Simulation summary

Sr4NiPtCu2P4 in Imm2 was studied in DFT (LDA) (remark: doubtful: it includes the strain energy of another functional's geometry), where its Sr2NiCuP2–Sr2PtCuP2 mixing energy (P-6m2 endmembers as reference) equals -6.908 meV/atom.